Formula & Method & Mo–Br interatomic distance for the bond that reacts in the first reactant [angstrom] & MBO(Mo–Br) for the reacting bond in the first reactant & Hirshfeld charge of Mo in the first reactant [e] & Internuclear distance of the reacting H–N bond in the second reactant [angstrom] & Mayer bond order of the reacting H-N bond in the second reactant \\
\hline
protonolysis reaction MoBr$_4$(g) + N$_2$H$_4$(g) → Mo(NH$_2$NH)Br$_3$(g) + HBr(g) & ωB97X-D3(BJ) & 2.36 & 1.17 & 0.49 & 1.02 & 0.99 \\